At the PBE0@PBE level, YNbO₄ [No. 13] shows a calculated band gap of 6.09 eV. Experiment gives YNbO4 (C2/c) an optical gap of 4.1 eV (absorbance spectrum). According to LDA, a substitutional B impurity at the C site (B_C) in Cs₂PdC₂ [No. 164] (1/12 substitution) (remark: doubtful) has an energy of substitution of 1.55 eV. According to PBE, a substitutional B impurity at the C site (B_C) (next to 6 Nb) in HfNbAlC [No. 164] (1/8 substitution) has an energy of substitution of 0.31 eV. According to PET-MAD-S 1.6 (machine-learned potential), ordered GeS₀.₅Se₀.₅ [No. 11] (remark: doubtful: it includes the strain energy of another functional's geometry) has an E_form of -0.21 eV per atom. According to PBEsol, antiperovskite Ti₃InN has a V/N of 14.3 Å³/atom. According to PBE, a (110)-oriented ordered SnS₁.₅Te₀.₅ surface [No. 44] (10.9 Å thick layer) has an ionisation energy of 5.53 eV. According to LDA, a neutral Ge-site vacancy (V_Ge) (site 3 of 3) in SnGe₅Se₆ [No. 6] (supercell size: 24 atoms, reference: pure elements) (remark: doubtful: it includes the strain energy of another functional's geometry) has an energy of formation of 0.71 eV. According to MACE-MPA-0 (machine-learned potential), a substitutional C impurity at the N site (C_N) (site 3 of 4) in Sc₅InN₆ [No. 65] (1/12 substitution) has an energy of substitution of 2.99 eV.